Calculated properties

formula, space group, case, method, result
Be3Zn2Te5, C2, (221)-oriented surface, DFT-r2SCAN, surface energy per unit area 0.38 J/m²
HgRb2H4, Fddd, -, r²SCANh, calculated VBM–CBM gap 3.47 eV
PtP2O6, C2/c, -, DFT-r2SCAN, mean atomic volume 13.9 Å^3/atom
Cu2Ba2Te, R-3m, -, DFT-PBEsol, density ρ 5.81 g/cm^3; energy above the convex hull of competing phases 122 meV per atom; electronic DOS g(EF) 0.36 per eV per atom
CuPt2B2, P-3m1, -, DFT-r2SCAN, calculated VBM–CBM gap 0.00 eV
AuCaC3, P-3m1, -, DFT-r2SCAN, ΔEf -0.28 eV per atom
Hf3Y4O12, P-1, -, DFT-r2SCAN, net spin moment 0.00 Bohr magnetons per atom
Pt5YSi, P4/mmm, -, DFT-r2SCAN, density ρ 15.74 g/cm^3; energy above the convex hull of competing phases -24 meV per atom; E_coh per atom 6.29 eV per atom; electronic DOS g(EF) 0.22 per eV per atom